Calculated properties

According to r²SCAN+rVV10, tetragonal (P42/nmc) Hf0.5Zr0.5O2 with uncompensated vacancies on 3.12% of the O sites (clamped to the polar phase's (001) plane at -2% biaxial strain, in its own lowest orientation, one quasi-random Hf16Zr16O62 cell) (remark: this method missed its lab check) has an orientationally averaged static dielectric constant, clamped cell of 57.9, a static εzz at fixed strain (z along both the film normal and the fourfold axis) of 17.8, a lowest principal low-frequency permittivity at constant strain, electronic plus ionic of 17.8, an intermediate principal value of the clamped static dielectric tensor of 68.8 and a highest principal static relative permittivity at constant strain of 87.2.

At the LAK on r²SCAN geometries level, Si-doped BP (F-43m, 6.7×10²⁰ cm⁻³, 1.56% of B sites substituted) (neutral dopants in a periodic supercell, undoped r2SCAN lattice parameters, without SOC) (remark: not checked against measurements) shows a Fermi energy measured from the bottom of the conduction band of 0.184 eV.

According to r²SCAN + one-dimensional multiphonon theory with HSE06 coupling, the Cu_i–C_O complex in alpha-quartz silica (space group #154) (μ_tot(q = -2) = 1 μB, μ_tot(q = -3) = 0 μB, q = -2 in a metastable atomic configuration) (remark: one charge is never the lowest (negative U); an unsure charge correction; the repulsion is overstated; such values missed their lab check badly, and real capture can be far faster) has a direct multiphonon electron capture cross-section at 300 K, charge state -2 of 1.1e-24 cm².

At the optB88-vdW on rev-vdW-DF2 geometries level, an ordered monolayer of the sulfonic acid C12H26O3S (R-SO3H → RSO3* + H*, R = dodecyl, H* on a surface anion) on pristine GaN(10-10) (surface density 4.06 molecules per nm², 2 in each cell) (remark: this kind of calculation missed its lab check; such changes were mostly too negative) shows a coating-induced vacuum level shift without band bending of -0.09 eV.

At the LAK on r²SCAN geometries level, an O atom (bonded to 1 Ga and 2 Zn; 2.86 Å from the defect) at an O vacancy holding one H (charge +1; as H on metal; the missing O was bonded to 3 Ga; nearest metals Ga at 1.6 Å, Ga at 2.7 Å, Ga at 3.2 Å, Ga at 3.4 Å and Zn at 3.4 Å) in a-Ga-Zn-O (cation ratio Ga:Zn = 2:1) (remark: such values missed their lab check; a learned potential made the glass; the sign means little, as η is near 1) shows a ¹⁷O NMR quadrupolar coupling parameter C_Q of 4.59 MHz.

At the HSE06 level, Al on Si's site next to interstitial O in 4H-SiC (space group P63mc) (in its lowest form at each charge) (remark: not checked against measurements) shows a defect relaxation volume for q = 0 of 13.0 Å3, a rate of change of formation energy with (001) in-plane biaxial tensile strain at charge 0 of -290 meV/%, a dE_f/dε for uniaxial stress ∥ [100] (ε > 0 in tension, q = 0, min. over orientations) of -139 meV/% and a maximum ∂E_form/∂ε over orientations, uniaxial tension along [100] with lateral relaxation, charge state 0 of -66 meV/%.

At the r²SCAN molecular dynamics level, a recoiling Hf atom in HfO2 (monoclinic baddeleyite structure, axes a < b < c, β = 99°, bonded to 7 O, 192-atom cell at 0 K, kicked along [-0.6 -0.44 1], 25° from pointing at a bonded neighbour, on a line that passes 0.9 Å from the O atom 2.0 Å ahead) shows a maximum PKA displacement at a recoil energy of 11.9 eV of 1.24 angstrom, a maximum PKA displacement at a recoil energy of 14.3 eV of 1.38 angstrom, a maximum PKA displacement at a recoil energy of 15.7 eV of 1.46 angstrom, a maximum PKA displacement at a recoil energy of 20.6 eV of 1.74 angstrom, a maximum PKA displacement at a recoil energy of 24.8 eV of 1.98 angstrom and a maximum PKA displacement at a recoil energy of 29.7 eV of 2.23 angstrom.

According to HSE06 on r²SCAN geometries, interstitial gallium atom at a 30° Shockley partial dislocation in Si (silicon) (space group #227) (Burgers vector 1/6⟨112⟩, line along ⟨110⟩, glide plane (111), core structure: glide set, with its core atoms paired along the line, one defect per 15.4 Å of line) (remark: not checked against measurements) has a ground-state charge of the core-segregated defect with EF at the middle of the band gap of 1 e, an equilibrium charge state q in the bulk for EF = E_VBM + Eg/2 of 1 e and a charge transition level ε(+1/0) at the dislocation core, relative to the bulk VBM of 0.95 eV.

According to HSE06, C on O's site next to La on Al's site in α-Al2O3 (space group R-3c) (charge +1, spin 1/2, about C1 symmetry, nucleus: Al with 6 O at 1.83 to 2.03 Å, 2.53 Å from the atom with the most spin) (remark: this charge is never the stable one; the sign means little, as η is near 1) has a ²⁷Al quadrupolar coupling constant of 2.13 MHz and an asymmetry parameter η of 0.97.

According to optB88-vdW//rev-vdW-DF2, HCOOH* → HCOO* + H* on acac-precovered Ir(111) (1.9 acac/nm²) (1.61 nm² cell, acac: acetylacetonate) (remark: the same calculation in rev-vdW-DF2 missed its lab check on clean surfaces' barriers; the clean surface's cell may differ in width) has a transition-state destabilization relative to the clean surface, both energies referenced to the gas (positive = less stable) of -0.09 eV.

According to rev-vdW-DF2, a bilayer of HfSSe (S-Hf-Se from the bottom) in AbC BcA stacking (stacking listed bottom to top, anions in uppercase) (remark: not checked against measurements) has a theoretical energy band gap of 0.6 eV.

According to HSE06 on r²SCAN geometries, Zn2SnO4 (P4122), with 12.5% of Zn replaced by Mo (3.1 × 10^21 cm^-3) (ordered neutral dopants, site CN = 6 (O neighbors), undoped-host lattice (r2SCAN), w/o SOC) (remark: not checked against measurements) has a Fermi energy measured from the bottom of the conduction band for rigid filling of the undoped host bands with as many electrons of 1.938 eV and a DOS at the Fermi level in the rigid-band approximation (undoped host, same electron density) of 3.4e+21 per eV per cm³.

At the CCSD(T)//ωB97X-D3(BJ) level, the gas-phase ion-pair formation e⁻ + Fe(CO)3(N2) → Fe(CO)3⁻ + N2⁺ + e⁻ (remark: not checked against measurements; some of this molecule's thresholds have a large triples correction; spin-contaminated; a ground state's spin is unsure) shows a thermochemical onset at 0 K of 14.60 eV.

According to RPBE//r²SCAN+rVV10, the etch step *Ga + *AsH + HF(g) + HF(g) → *Ga-F + *AsH-H + HF(g) (HF splitting its H-F bond over Ga and AsH, with a second HF as the proton's relay) on GaAs(100)-(2 × 2) As-dimer surface, each dimer holding one H (A = 1.28 nm² per surface cell) (remark: not checked against measurements) has a coadsorption energy of the two molecules before reaction (negative = bound) of -0.32 eV, a ΔEr from isolated reactants to desorbed products of -0.09 eV, an energy of the adsorbed product state with respect to the separated reactants of -0.25 eV and a reaction energy of the product desorption step of 0.16 eV.

At the rev-vdW-DF2 level, the band of the antisymmetric deformation of CH3 bonded to Si (2 modes per cell) at the reacting site after the step SiH3CH3(g) → SiH2CH3* + H* (at the two atoms of one dimer (bare Ge and bare Ge)) on pristine Ge(001)(2×1) (A_cell = 2.6 nm²) (remark: the product may have lower forms) shows an intensity-weighted ⟨ν̃_harm⟩ of 1398 1/cm.

According to r²SCAN-D4//ωB97X-D3(BJ), the gas-phase protolysis RhF6 + CH3OH → Rh(CH3O)F5 + HF (remark: the same calculation in ωB97M-V missed its lab check on transition metals' reaction enthalpies; spin-contaminated; a ground state's spin is unsure) has a ΔrH(298 K) of -63.8 kJ/mol.

At the r²SCAN+rVV10 level, a shorted capacitor of polar (Pca21) HfO2 (001) between W(110) electrodes (8 cation planes thick, bcc W strained to fit the film, abrupt single-domain model, polarization counted from cubic fluorite, with 1/2 O added and 1/2 H added for each outermost cation at its top interface, polarized toward the top interface, planes counted from the interface that the polarization points away from) (remark: not checked against measurements) shows a LDOS at EF (cation plane 7) of 0.0045 per eV per cation and a LDOS at EF (cation plane 8) of 0.080 per eV per cation.

According to DD-PBE0 on HSE06 geometries, Pt on C's site in C (space group Fd-3m) (charge -2, spin 1, about C3v symmetry, nucleus: C with 3 C at 1.47 to 1.50 Å and 1 Pt at 1.89 Å, 1.89 Å from the atom with the most spin, mean of 3 alike) (remark: the ground state is unsure) has an isotropic ¹³C hyperfine coupling constant of 10.5 MHz, a ¹³C anisotropic hyperfine parameter b (A∥ = a + 2b) of 13.3 MHz and a N↑ − N↓ in the atom's Voronoi cell of 0.221 electrons.

At the ωB97X-D3(BJ) level, the product complex of the gas-phase protolysis TaH2(CH3O)3 + H2 → TaH3(CH3O)2 + CH3OH (singlet) shows a relative entropy at 298 K and 1 bar (vs. separated reactants) of -117.9 J/(mol K) and a Hirshfeld fragment charge (first reactant) of -0.01 e.

According to ωB97M-V//ωB97X-D3(BJ), the gas-phase reaction Ru(EtCp)(dmpd) + Si(NH2)4 → Ru(dmpd)(NH2) + Si(NH2)3(cyclo[C(CH2CH3)CHCHCHCH]) (second reactant: a molecular model of an amino group; surface modeled: silicon nitride; dmpd: 2,4-dimethylpentadienyl) (remark: not checked against measurements; another of the model's groups binds in the highest saddle, which may lie too low; a lower saddle may exist) has a singlet TS enthalpy at 298 K with respect to the isolated reactants (step 2 of 2) of 220.3 kJ/mol.

At the r²SCAN+rVV10 level, the reaction Zn-O + HBr → Zn-Br + H-O of one molecule with one Zn-O bond in amorphous InGaZnO4 (at one 1.97 Å bond picked for a low product, with the attacked Zn bonded to 4 O, and the leaving O to 2 Zn and 2 In at angles of 84°, 113° and 166° to the bond) (remark: this method missed its lab check on reaction energies; a learned potential made the glass; other bonds change too; the search is unsure in glasses with a metal; the molecule falls apart with no barrier; the attacked bond doesn't fully break) shows a reaction free energy (25 °C, 1 bar of each gas) of -0.32 eV, a reaction free energy (400 °C, 1 bar of each gas) of 0.30 eV and a reaction free energy (900 °C, 1 bar of each gas) of 1.11 eV.

According to HSE06, an added F atom (bonded to 2 In at 2.10 to 2.24 Å with an angle of 111°; 0.9 Å into the amorphous InGaZnO4 from the interface) at an O vacancy with added 2 F (charge 0; at the interface) in a stack of a-SiO2 on a-InGaZnO4 (model 2) (remark: one small model of the interface) has a net charge on F from ground-state IAO population analysis of -0.55 e.

According to r2SCAN, a Zn atom (neighbours O at 1.95, 1.99, 2.13 and 2.28 Å; H at 1.69 Å; nearest metal Ga at 2.79 Å; 1.69 Å from the defect) at interstitial H (charge -1; as H on metal; nearest metals Zn at 1.7 Å, Ga at 1.9 Å, Zn at 2.4 Å, Ga at 2.5 Å and In at 3.4 Å) in amorphous oxide with a metal composition of In:Ga:Zn = 1:2:1 (remark: such values missed their lab check; a learned potential made the glass; usually not the lowest form at this charge) has a C_Q(⁶⁷Zn) of 19.8 MHz and an electric field gradient asymmetry parameter of 0.71.

According to optB88-vdW//rev-vdW-DF2, the Ru(0001) surface step CH3OH(a) → CH3O(a) + H(a) (1.9 MeCp/nm² preadsorbed) (lateral cell area: 1.59 nm²) (remark: not checked against measurements) has a reaction energy with each species adsorbed separately of -0.78 eV.

According to DD-PBE0 on HSE06 geometries, the V_O–Nb_Zr complex in baddeleyite (zirconia) (charge -1, spin 1, on the O site with 4 Zr at a mean 2.21 Å, about C1 symmetry, nucleus: Zr with 6 O at 2.08 to 2.20 Å, 3.31 Å from the atom with the most spin) (remark: hardly checked against measurements for such a metal; the isotropic part lacks core polarization) has a ⁹¹Zr dipolar hyperfine term T (A∥ = a_iso + 2T) of 1.47 MHz.

According to r2SCAN, a Zn atom (bonded to 4 O; 3.47 Å from the defect) at an O vacancy holding one H (charge +1; as H on metal; the missing O was bonded to 4 Zn; nearest metals Zn at 1.9 Å, Zn at 1.9 Å, Zn at 2.0 Å, Zn at 2.5 Å and Zn at 3.5 Å) in a-In-Zn-O (cation ratio In:Zn = 1:2) (remark: not checked against measurements; a learned potential made the glass; without the cell's charged background, about 0.2 eV higher per unit of positive charge; with the core hole its sign may differ) has a Zn 1s binding energy shift in the initial-state approximation, relative to the Zn mean in the pristine film of 0.25 eV and a defect-induced initial-state shift in the Zn 1s binding energy of the same atom of 0.00 eV.

According to HSE06 on r²SCAN geometries, a Zn atom (bonded to 6 O; 3.81 Å from the defect) at an O vacancy (charge 0; the missing O was bonded to 1 In and 3 Zn; nearest metals In at 1.9 Å, Zn at 2.0 Å, Zn at 2.3 Å, Zn at 2.4 Å and In at 2.9 Å) in amorphous In-Zn oxide (In:Zn = 1:1) (remark: such values missed their lab check; a learned potential made the glass; it may ionize in a larger cell) has a C_Q(⁶⁷Zn) of 8.4 MHz.

At the r²SCAN with HSE06 band edges level, a Ni_Si center in zircon-type hafnium silicate (best-case growth conditions for incorporation, μ_Ni = -1.31 eV and μ_Si = -7.1 eV with the elemental standard states as zero) (remark: a lower state may be missing; an unsure finite-size correction; not checked against measurements) shows a ΔEf(q = -3) with the Fermi energy at the VBM of 15.07 eV and a ΔEf(q = -4) with the Fermi energy at the VBM of 21.89 eV.

According to r2SCAN, oxygen-doped c-BN (F-43m) (O on 6.25% of N sites, 5.3×10²¹ O atoms per cm³) (periodic arrangement of neutral dopant atoms, cell size and shape as in the undoped r2SCAN bulk) (remark: not checked against measurements) has a mean lattice strain Δa/a on cell relaxation of 0.222 %, a doping-induced linear strain coefficient β (ε = βN) of 0.42 Å3 and a theoretical shift in band-gap energy when only the dopants' lattice strain is included of -0.009 eV.

At the transition-state theory on r²SCAN+rVV10 with PBEsol's prefactor level, a single Mo adatom at a close-packed step, with Co in every second site of its edge, of Mo(110) (remark: this method missed its lab check on barriers; the added element's arrangement is assumed; the prefactor is assumed, and may be tenfold off) shows a rate constant k(25 °C) per path for descent of the step by hopping of 1.5e-07 s⁻¹, a rate constant k(100 °C) per path for descent of the step by hopping of 0.0011 s⁻¹, a rate constant k(250 °C) per path for descent of the step by hopping of 26 s⁻¹ and a rate constant k(400 °C) per path for descent of the step by hopping of 7000 s⁻¹.

At the r²SCAN ΔSCF level, the V_N–Mg_B complex in cubic boron nitride (charge +2, atom: B with 3 N at 1.46 Å, 1.9 Å from the defect) (remark: such values missed their lab check, which had only other elements; less sure, as charge may have moved towards the hole) shows a change in boron 1s binding energy from its perfect-crystal value of 1.77 eV and a core-hole screening component of the boron 1s XPS chemical shift vs. the defect-free crystal of -0.36 eV.

According to PBEsol + non-self-consistent spin-orbit coupling on rescaled r²SCAN geometries, a freestanding 0.72 nm thick membrane with (0001) surface orientation, made of TaN (tantalum nitride) (space group #187) (5-atomic-layer slab, Ta termination on both surfaces, ordered F overlayer adsorbed on the upper one at a coverage of 6.7 atoms/nm², 300 K, current ∥ [1-100]) (remark: not checked against measurements; functionals differ widely on its moments) has a G_ball/W (ΔEF = -0.2 eV) of 5.40 G₀/nm, a G_ball/W (ΔEF = -0.1 eV) of 4.93 G₀/nm, a G_ball/W (ΔEF = +0.1 eV) of 3.68 G₀/nm and a G_ball/W (ΔEF = +0.2 eV) of 2.93 G₀/nm.